Simulation summary

Within r²SCAN, L10 CoPd is found to have a magnetisation μ0M in r2SCAN of 1.07 T, a self-consistent anisotropy field in r2SCAN of 2.3 T, a self-consistent bound on the energy product in r2SCAN of 229 kJ/m³ and a self-consistent magnetic hardness κ in r2SCAN of 1.04.
Within r²SCAN, rhombohedral ZnAl4As4Se (R3m, rhombohedral) is found to have a net moment of 0.00 μB/atom.
Within HSE, tetragonal calcium lanthanum telluride (CaLa2Te4) (I-42d, tetragonal) is found to have an energy of formation of -1.84 eV/atom.
rhombohedral zinc cobalt iron oxide (ZnCoFe4O8) (R3m, rhombohedral) was studied in r²SCAN+U, where its volume equals 10.7 Å³/atom.
The (211) surface plane of cubic lithium calcium antimonide (LiCaSb) (F-43m, cubic) was studied in r²SCAN, where its surface energy equals 0.68 J/m2.
Within PBEsol+DMFT at 600 K with U = 7 eV, hexagonal barium chromium nitride (Ba3CrN3) (P63/m, hexagonal) (u: 7.0, double counting: following, bands: pbesol, kelvin: 600) is found to have a magnetic ions' share of the states at the poorer edge of the gap by DMFT, taken as 0 if there is no gap or a wide band sets it of 0.00 %.
In the lab, Bi4S3 (R-3m) shows a density of 7.97 g/cm³ (ikunolite). ikunolite (Bi4S3) was studied in r²SCAN+rVV10, where its density equals 7.76 g/cm³, its energy above competing phases equals 42 meV/atom, its cohesive energy equals 3.06 eV/atom and its states at Fermi level equals 0.12 per eV per atom.
monoclinic nickel rhodium sulfide (NiRh2S4) (C2/m, monoclinic) was studied in r²SCAN, where its largest atomic moment equals 1.20 μB, its magnetisation equals 0.00 T, its size of the spin polarisation at Fermi level equals 0.00 % and its lead of parallel spins over the best other order equals -82 meV per magnetic atom.